LuGa<sub>4</sub>N<sub>5</sub> (I4/m) / PBEsol / incompressibility: 206 GPa
IBr (Cmcm) / r²SCAN / computed direct gap E<sub>g</sub>,dir: 1.825 eV
MgZn2S2Te (P3m1) / PBEsol / incompressibility: 59 GPa
CaHgO<sub>2</sub> (P6<sub>3</sub>/mmc) / HSE06 / computed E<sub>gap</sub>: 3.7 eV
MgAgF<sub>4</sub> (P2<sub>1</sub>/c) / PBEsol+SOC / density of states N(E) averaged over approximately E<sub>F</sub> ± 0.4 eV: 0.343 states/eV per atom
Y4O4IBr3 (Cm) / r2SCAN+D3(BJ) / average volume per atom: 22 Å³/atom
BaHfP<sub>2</sub>O<sub>8</sub> (C2/m), -1.5% uniaxial strain along [001] / r²SCAN / maximum distance from P to its first-shell neighbors: 1.552 angstrom / mean ε<sub>trans</sub>: 0.431 %
NaTi<sub>2</sub>BiO<sub>6</sub> (R3) / r²SCAN / average volume per atom: 12 Å³/atom